Compound  System  Method  Remark  ¹¹⁵In nuclear quadrupole coupling constant (C_Q) [MHz]
a-InGaZnO₄ at a low density of 5.24 g/cm³  In atom (bonded to 4 O; to 5 O without the defect; 3.34 Å from the defect) at interstitial H (charge -1; as a hydroxyl; nearest metals Zn at 2.5 Å, In at 2.7 Å, Zn at 2.7 Å, Ga at 3.0 Å and Zn at 3.2 Å)  LAK on r²SCAN geometries  such values missed their lab check, which had only other elements; a learned potential made the glass; metals trap two of the electrons, and in HSE06 such forms are almost never as stable as charge +1; includes a lasting rearrangement of the glass  257